First-principles data

r2SCAN meta-GGA run on Nb6RuAu [Pm-3], cobalt-on-ruthenium substitution, 1 in 4 finished: electronic density of states near the Fermi level (within about 0.4 eV) = 0.842 states/eV per atom
DFT (PBEsol) run on Sc2TiRu3Si3 [Cm], antimony-on-silicon substitution (next to 3 Ru, 4 Sc and 2 Ti), 1 in 9 (remark: doubtful: it relaxed to a cell whose proportions differ from the given one's by over 8%) finished: electronic density of states near the Fermi level (within about 0.4 eV) = 0.440 states/eV per atom
r2SCAN meta-GGA run on L12 CrPd3, tungsten-on-chromium substitution, 1 in 8 finished: electronic density of states near the Fermi level (within about 0.4 eV) = 0.978 states/eV per atom, spin polarization near the Fermi level = 7.28 %, total magnetic moment per cell = 2.757 Bohr magnetons, maximum atom-resolved spin moment = 3.568 Bohr magnetons
TM run on HfPt2NiSi4 [Pm], gold-on-platinum substitution (9-fold site), 1 in 8 finished: electronic density of states near the Fermi level (within about 0.4 eV) = 0.363 states/eV per atom
HSEsol run on φ-AgIn2 (remark: doubtful) finished: electronic density of states near the Fermi level (within about 0.4 eV) = 0.315 states/eV per atom
HSE06 hybrid DFT run on ordered Sn0.25Ge0.75 [Cm], bismuth-on-germanium substitution (site 10 of 12), 1 in 36 finished: electronic density of states near the Fermi level (within about 0.4 eV) = 0.099 states/eV per atom
HSE06 hybrid DFT run on MgPt5Ga [P4/mmm], neutral boron in an interstitial position, 28-atom cell finished: electronic density of states near the Fermi level (within about 0.4 eV) = 0.470 states/eV per atom
TM run on PdNb2S4Se2 [C2/m] finished: electronic density of states near the Fermi level (within about 0.4 eV) = 0.171 states/eV per atom
OFR2 run on Hf3Zr3CN5 [Pmm2], arsenic-on-nitrogen substitution (site 3 of 5), 1 in 10 finished: electronic density of states near the Fermi level (within about 0.4 eV) = 0.297 states/eV per atom
r²SCAN+D3(BJ)-ATM+SOC run on LaAg2Al2 [I4/mmm], indium-on-silver substitution, 25% In finished: electronic density of states near the Fermi level (within about 0.4 eV) = 0.419 states/eV per atom
r2SCAN meta-GGA run on Zr3Ti3CoSe2 [P31m], neutral antisite cobalt on the zirconium sublattice, 27-atom cell finished: electronic density of states near the Fermi level (within about 0.4 eV) = 0.788 states/eV per atom
r2SCAN meta-GGA run on RhPd2In4 [I4/mmm], neutral indium-site vacancy, 28-atom cell finished: electronic density of states near the Fermi level (within about 0.4 eV) = 0.445 states/eV per atom
BEEF-vdW run on Ag15InSn4 [P4/mmm] (remark: doubtful) finished: electronic density of states near the Fermi level (within about 0.4 eV) = 0.331 states/eV per atom
r2SCAN meta-GGA run on Zr4AuN3 [P63/mmc] finished: electronic density of states near the Fermi level (within about 0.4 eV) = 0.396 states/eV per atom
HSE06 hybrid DFT run on Ti2InS [R-3m], bromine-on-sulfur substitution, 14.3% Br finished: electronic density of states near the Fermi level (within about 0.4 eV) = 0.622 states/eV per atom
HSE06 hybrid DFT run on Pb3Sn2HgSe6 [P-1], gold-on-lead substitution (site 2 of 2), 1 in 9 finished: electronic density of states near the Fermi level (within about 0.4 eV) = 0.181 states/eV per atom
r2SCAN meta-GGA run on Cr2CoGe [F-43m], Sn substituting for Ge, 1 in 8 (remark: doubtful) finished: electronic density of states near the Fermi level (within about 0.4 eV) = 0.478 states/eV per atom, spin polarization near the Fermi level = 84.63 %, total magnetic moment per cell = 8.268 Bohr magnetons, maximum atom-resolved spin moment = 2.919 Bohr magnetons
r2SCAN meta-GGA run on TaWB2 [Pm] finished: electronic density of states near the Fermi level (within about 0.4 eV) = 0.317 states/eV per atom, WB–TaB mixing energy (Cmcm endmembers as reference) = -16.90 meV atom⁻¹
DFT (PBEsol) run on LaCu2AsP [Cmcm] finished: electronic density of states near the Fermi level (within about 0.4 eV) = 0.358 states/eV per atom, LaCu2P2–LaCu2As2 mixing energy (I4/mmm endmembers as reference) = 0.656 meV atom⁻¹
HSE06 hybrid DFT run on PtSbSe [P2_13] finished: electronic density of states near the Fermi level (within about 0.4 eV) = 0.346 states/eV per atom
rMS-RPBEl run on Ca3Pd4Al4 [I-42m], neutral Pd vacancy, 33-atom cell finished: electronic density of states near the Fermi level (within about 0.4 eV) = 0.451 states/eV per atom
HSE06 hybrid DFT run on ScMnS2 [P4/mmm] finished: electronic density of states near the Fermi level (within about 0.4 eV) = 0.258 states/eV per atom, spin polarization near the Fermi level = -53.90 %, maximum atom-resolved spin moment = 4.410 Bohr magnetons
DFT-LDA run on L21 Co2FeAl, arsenic-on-aluminum substitution, 1 in 8 finished: electronic density of states near the Fermi level (within about 0.4 eV) = 0.816 states/eV per atom, spin polarization near the Fermi level = -45.92 %, total magnetic moment per cell = 39.68 Bohr magnetons, maximum atom-resolved spin moment = 2.610 Bohr magnetons
r2SCAN meta-GGA run on Ti3Nb3GeSi2 [P-62m] finished: electronic density of states near the Fermi level (within about 0.4 eV) = 0.736 states/eV per atom, arithmetic mean of the Voigt and Reuss shear moduli = 90.26 GPa, E_VRH = 230.9 GPa, elastic tensor component C11 = 292.3 GPa, elastic tensor component C12 = 108.2 GPa, elastic tensor component C13 = 129.4 GPa
N12 run on VMo3Ge5Si3 [Pm], antimony-on-germanium substitution (site 1 of 5), 1 in 10 finished: electronic density of states near the Fermi level (within about 0.4 eV) = 0.223 states/eV per atom
r²SCAN+SOC run on ZrTe [P-6m2], calcium-on-zirconium substitution, 5.56% Ca finished: electronic density of states near the Fermi level (within about 0.4 eV) = 0.386 states/eV per atom
rMS-RPBEl run on VWB2 [Amm2] finished: electronic density of states near the Fermi level (within about 0.4 eV) = 0.414 states/eV per atom
DFT (PBEsol) run on CaMn6As4 [P-6m2], neutral antisite calcium on the arsenic sublattice (9-fold site), 33-atom cell (remark: not the ground state) finished: electronic density of states near the Fermi level (within about 0.4 eV) = 0.807 states/eV per atom, spin polarization near the Fermi level = -19.00 %, total magnetic moment per cell = 36.8 Bohr magnetons, maximum atom-resolved spin moment = 2.376 Bohr magnetons
HISS run on Hf2Ti3CN4 [I4mm] finished: electronic density of states near the Fermi level (within about 0.4 eV) = 0.291 states/eV per atom
optB88-vdW run on LaAlGe [P6_3/mmc], neutral lanthanum-site vacancy (site 2 of 2), 48-atom cell finished: electronic density of states near the Fermi level (within about 0.4 eV) = 0.285 states/eV per atom
r²SCAN+rVV10 run on NiPt3Si4Ge4 [P4/mmm] finished: electronic density of states near the Fermi level (within about 0.4 eV) = 0.322 states/eV per atom
optB88-vdW run on ordered TaMoS1.5Se2.5 [P3m1], neutral antisite sulfur on the molybdenum sublattice (site 1 of 2), 36-atom cell finished: electronic density of states near the Fermi level (within about 0.4 eV) = 0.480 states/eV per atom